Simulation summary

Task: estimate the r²SCAN+rVV10 result for polar orthorhombic (Pca21) ZrO2 ((101) film at +3% biaxial strain).
Answer: effective coordination number of zirconium 6.5, mean Zr bond length 2.155 Å, effective coordination number of oxygen 3.3 and mean O bond length 2.157 Å